With GGA-PBEsol, we obtain for KMgSbBr2Cl4 (C2) a cell volume per atom of 30.8 A^3/atom. Calculations on KCl2 (Fm-3m) with vdW-DF-cx yield a cell volume per atom of 31.8 A^3/atom. With GGA-PBEsol, we obtain for Sc3Pd2Al4 (P-6) a cell volume per atom of 17.5 A^3/atom. With r²SCAN, we obtain for KLaZr2O6 (C2/m) a cell volume per atom of 19.0 A^3/atom.